compound, symmetry, system, theory, result
SnMg3Cs2P4, Cm, -, hybrid DFT (HSE06), net magnetic moment 0.00 μB/atom
monoclinic MoGd2O6, -, -, r2SCAN+U, density 7.07 g/cm³; energy above competing phases -51 meV/atom
AlZnSbTe, P3m1, -, r2SCAN+rVV10, volume 28.7 Å³/atom
Cu2SrGeS4, I-42m, (001) surface, DFT (r2SCAN), ionization energy 5.32 eV